DFT results

HSE06 (relaxed in HSE06) gives H at an interstitial site in amorphous In-Sn-Zn oxide (In:Sn:Zn = 1:1:1 at. ratio) (remark: a learned potential made the glass; not checked against measurements; the RPA puts such levels lower in energy) a between-sample standard deviation of the +1/-1 thermodynamic transition level, with each charge state at its energetically most favorable site and the -1 state restricted to the hydride of 0.13 eV. HSE06 (relaxed in HSE06) predicts that an O vacancy in amorphous Ga-Zn oxide (Ga:Zn = 5:1) (remark: a learned potential made the glass; not checked against measurements; the RPA puts such levels lower in energy) has a σ[ε(+2/0)] over samples, each charge at its lowest-energy site of 0.12 eV. HISS predicts that H at an interstitial site in amorphous In-Ga-Sn oxide (In:Ga:Sn = 4:1:1 at. ratio) (remark: a learned potential made the glass; not checked against measurements) has a between-sample standard deviation of the +1/-1 thermodynamic transition level, with each charge state at its energetically most favorable site and the -1 state restricted to the hydride of 0.11 eV. HISS gives H interstitial in an amorphous Ga-Zn mixed oxide (Ga:Zn = 1:5 by moles of metal) (remark: a learned potential made the glass; not checked against measurements; some of its traps are shallow in r2SCAN, and may ionise in a larger cell) a σ[ε(+1/-1)] over samples, each charge at its lowest-energy site of 0.17 eV. r2SCAN predicts that an O vacancy in amorphous InGaZnO4 of low density (4.75 g/cm³) (remark: a learned potential made the glass; not checked against measurements; the RPA puts such levels lower in energy) has a σ[ε(+2/0)] over samples, each charge at its lowest-energy site of 0.04 eV.